Within r2SCAN, extra F atom at an interstitial site near the amorphous HfO2/amorphous InGaZn4O7 interface (6.1 Å into the amorphous InGaZn4O7 from interface 1, bonded to 1 In + 1 Zn at charge -1) (remark: one site in one model; shallow levels aren't counted) is found to have a charge state stable throughout the band gap of amorphous InGaZn4O7 of -1 e.
Within HSE06, a regular O atom (as a self-trapping site) near the interface of amorphous Al2O3 on amorphous InGaZn4O7 (2.5 Å from interface 2 in a-InGaZn4O7, coordinated by 3 In) (remark: one site in one model; shallow levels aren't counted) is found to have a charge state stable throughout the band gap of amorphous InGaZn4O7 of 0.00 e.